Simulation summary

Formula  Case  Method  Remark  Result
pristine ruthenium (0001) substrate  N atom (in C2H5N; bonded to 2 C, and to 2 Ru of the surface) of the adsorbed product of the step NMe2* → MeN=CH2* + H* (earlier: NMe2 is adsorbed alone), adsorption density 0.99 nm⁻²  PBEsol ΔSCF on r2SCAN+rVV10 geometries  its lab check passed, but had no case like this; the product may have lower forms  Fermi-referenced N 1s XPS binding energy calibrated to a single measured peak 398.36 eV
(0001) surface of α-quartz (SiO2) with 9.7 geminal silanol groups per nm²  N atom (in C12H31N4W; bonded to 2 C and W) of reacted W(NtBu)2(NMe2)2 (turned into C12H31N4W (with H from the slab, on O)), adsorption density 0.70 nm⁻²  PBEsol ΔSCF on r2SCAN+rVV10 geometries  its lab check passed, but had no case like this; other products may be lower  N 1s core-electron binding energy (CEBE) from the adsorbate-free substrate's vacuum level on a scale anchored to one measured line 403.08 eV
beta-Si3N4 (0001) (clean surface)  N atom (in C9H24HfN3; bonded to 2 C and Hf, and to Si of the surface; N-C 1.45 to 1.49 Å, N-Hf 2.28 Å, N-surface Si 1.81 Å) of the adsorbed product of the step Hf(NEtMe)4 → Hf(NEtMe)3* + NEtMe*, adsorption density 0.67 nm⁻²  r2SCAN ΔSCF on r2SCAN+rVV10 geometries  its lab check passed, but had no case like this; the surface is metastable, as it has a lower form; the product may have lower forms  N 1s core-electron binding energy (CEBE) from the adsorbate-free substrate's vacuum level on a scale anchored to one measured line 405.54 eV; nitrogen 1s core-electron binding energy shift (ΔCEBE) from the same level in the substrate 2.90 eV; N 1s CLS in the initial-state approximation, relative to the substrate peak 2.78 eV; N 1s core-level shift from the substrate line (final-state part only) 0.12 eV